Computed values

We ran r²SCAN+rVV10//rev-vdW-DF2 on dissociation of adsorbed cyclo[C(CHCH$_2$)CHCH(O)CHCHCH] into cyclo[C(CCH$_2$)CHCH(O)CHCHCH]* and H* on Mo(111) (remark: the same calculation in rev-vdW-DF2 missed its lab check) and found that its activation barrier from the adsorbed reactant is 0.84 eV.